Computed values

DFT (LDA) gives an isolated sheet of MoNbSe$_{4}$ (Cm, no. 8) (1-layer-thick film) a density of states N(E) averaged over approximately E$_{F}$ ± 0.2 eV of 0.638 states/eV per atom.
DFT-PBE predicts that the full-Heusler SnMnNi$_{2}$(110) surface (slab thickness = 6.4 Å) has a density of states N(E) averaged over approximately E$_{F}$ ± 0.2 eV of 0.592 states/eV per atom, a spin polarisation near the Fermi level of -18.68 % and a maximum local spin moment of 3.737 μB.
DFT-PBE predicts that the InAgAu$_{3}$(11$\bar{2}$0) surface (P3m1, no. 156) (slab thickness = 6.9 Å) has a density of states N(E) averaged over approximately E$_{F}$ ± 0.2 eV of 0.409 states/eV per atom.
vdW-DF-cx predicts that the (110) surface of NiRu (P4/mmm) (5.4 Å film) has a density of states N(E) averaged over approximately E$_{F}$ ± 0.2 eV of 1.648 states/eV per atom.